First-principles data

SG4 gives orthorhombic Ge3Hf3TiZr2 [Amm2] (remark: doubtful: it includes the strain energy of another functional's geometry) a formation energy referenced to the P-62m phases of HfTiGe and HfZrGe of 9.888 meV per atom.
rVV10 predicts that orthorhombic Ge3Hf3Ti2Zr [Amm2] (remark: doubtful: it includes the strain energy of another functional's geometry) has a formation energy referenced to the P-62m phases of HfTiGe and HfZrGe of 12.50 meV per atom.